Simulation summary

r²SCAN run on HfZrCSe in P63mc finished: volume-specific absorption cross-section σ_abs/V of a small sphere in H₂O (400–700 nm) = 21 μm²/μm³, volume-specific absorption cross-section σ_abs/V of a small sphere in H₂O (700–1350 nm) = 5.5 μm²/μm³
r2SCAN+U run on Cs4CeF7 in C2/m finished: electron effective mass mn* (density of states) = 9.1 m0, effective DOS Nc (T = 300 K) = 6.9e+20 cm⁻³, energy separation to the next conduction band of the same spin = 0.08 eV, absolute energy difference between the majority- and minority-spin conduction band edges = 0.01 eV, valence band DOS mass = 21 m0, effective valence band density of states (300 K) = 2.5e+21 cm⁻³
r²SCAN run on Ce3O3S2 in Pnma finished: net spin moment = 0.25 μB per atom
r2SCAN+rVV10 run on C16H26Cl2N2O16 in P-1 finished: ΔEf = -0.37 eV atom⁻¹
r²SCAN run on Ca2AsPO7 in Cm finished: ⟨V_Bader⟩(Ca) = 12.3 Å3, ⟨V_Bader⟩(As) = 7.4 Å3, ⟨V_Bader⟩(P) = 2.8 Å3, ⟨V_Bader⟩(O) = 16.5 Å3
r²SCAN run on Sc4Zr2In3N3 in C2/c finished: EFG Vzz (Zr) = 3.64 ×10²¹ V/m², zirconium electric field gradient (EFG) asymmetry parameter = 0.16, Zr quadrupolar coupling constant CQ (absolute value) = 15.5 MHz, highest Zr NQR frequency = 4.62 MHz
r²SCAN run on Sr2Ag4InGa3 in P-4m2 finished: worst-axis resistivity scaling figure of merit ρ0 × λ = 40.7 ×10⁻¹⁶ Ω m²
r²SCAN run on MnCo2Zn2 in R-3m finished: local magnetic moment on Mn = 3.39 μB, local magnetic moment on Co = 1.54 μB, local magnetic moment on Zn = -0.05 μB
r2SCAN+rVV10 run on CsPbRhCl6 in P312 finished: Cs 5p orbital occupancy per atom = 6.0, centroid of the occupied Cs 5p PDOS (E_VBM = 0) = -7.22 eV, Pb 6s orbital occupancy per atom = 2.0, centroid of the occupied Pb 6s PDOS (E_VBM = 0) = -6.43 eV, Pb 6p orbital occupancy per atom = 1.2, Rh 4d orbital occupancy per atom = 7.6
r2SCAN+U run on RbMnPO4 in P21 finished: electron effective mass mn* (density of states) = 0.50 m0, effective DOS Nc (T = 300 K) = 8.9e+18 cm⁻³, energy separation to the next conduction band of the same spin = 1.37 eV, effective mass of holes = 4.9 m0, valence band DOS mass = 9.2 m0, effective valence band density of states (300 K) = 7e+20 cm⁻³
r2SCAN+rVV10 run on C16H15NO3S in P-1 finished: shortest H–O bond length = 0.97 Å, shortest C–H bond length = 1.08 Å, minimum C–C interatomic distance = 1.36 Å, shortest C–N bond length = 1.41 Å, shortest O–S bond length = 1.43 Å
r2SCAN+rVV10 run on bismuth disulfide (BiS2) in C2/m finished: ⟨V_Bader⟩(Bi) = 22.2 Å3, ⟨V_Bader⟩(S) = 28.8 Å3
r²SCAN run on Rb3Tl3SnO8 in R-3m finished: calculated Eg = 1.43 eV
r2SCAN+rVV10 run on C14H14N4O6 in P-1 finished: elastic stiffness constant C44 = 5.4 GPa, elastic stiffness constant C55 = 16.0 GPa, elastic stiffness constant C66 = 9.9 GPa, elastic stiffness constant C14 = 0.8 GPa, elastic stiffness constant C15 = 4.8 GPa, elastic stiffness constant C16 = 4.3 GPa
r2SCAN+rVV10 run on potassium monophosphide (KP) in P212121 finished: hull distance = 0.0 meV/atom, cohesive energy = 2.80 eV atom⁻¹, theoretical density = 2.14 g/cc
r2SCAN+rVV10 run on AgPaI6 in C2/m finished: Ag 4d orbital occupancy per atom = 9.9, centroid of the occupied Ag 4d PDOS (E_VBM = 0) = -3.30 eV, Pa 6d orbital occupancy per atom = 2.8, Pa 5f orbital occupancy per atom = 1.7, centroid of the occupied Pa 5f PDOS (E_VBM = 0) = -1.51 eV, I 5p orbital occupancy per atom = 5.1